First-principles data

With WC, we obtain for In2AsP (P-4m2) (remark: without LO-TO splitting) a maximum zone-center phonon frequency (no LO-TO splitting) of 299 cm-1.

Calculations on Mo2SSe2Te (P3m1) (+4.5% shear strain between [11-20] and [0001]) with MACE-MPA-0+D3(BJ) (machine-learned potential) (remark: without LO-TO splitting) yield a maximum zone-center phonon frequency (no LO-TO splitting) of 413 cm-1.